According to r²SCAN+SOC, Bi incorporated on the Sn sublattice in orthorhombic CaIrGaSn (Cmc2₁, orthorhombic) (1 in 8) has a density of states within about 0.4 eV of the Fermi energy of 0.418 states/eV per atom.